DFT results

compound & symmetry & case & functional & remark & substitution energy [eV] \\
\hline
TaAlO$_{4}$ & Cmmm & zinc-on-aluminum substitution (Zn$_{Al}$), 1 in every 4 substituted & r2SCAN & - & 6.1 \\
NbWSe$_{2}$Te$_{2}$ & P3m1 & tantalum-on-niobium substitution (Ta$_{Nb}$), 1 in every 4 substituted & r²SCAN+rVV10 & doubtful: it includes the strain energy of another functional's geometry & 0.2 \\